Simulation summary

| compound | symmetry | case | theory | remark | result |
|---|---|---|---|---|---|
| gas-phase reaction Al(N(CH3)2)2Cp → Al(N(CH3)2)(CH3N)Cp + CH3 | - | - | ωB97M-V//PBE0-D3(BJ) | not checked against measurements | enthalpy of reaction at 298 K 347.4 kJ mol⁻¹ |
| tetragonal CuAl2 | I4/mcm | O_i migration, in the (001) plane, where transport is slowest | RPBE + harmonic transition-state theory on rescaled r2SCAN geometries and vibrations | not checked against measurements | log10 of the diffusion coefficient in m²/s at 100 °C -28.5; log10 of the diffusion coefficient in m²/s at 400 °C -18.2; log10 of the diffusion coefficient in m²/s at 800 °C -13.5; diffusion Ea (local Arrhenius slope, 400 °C) 1.70 eV; log10 D0 (D0 in m²/s, T = 400 °C) -5.5 |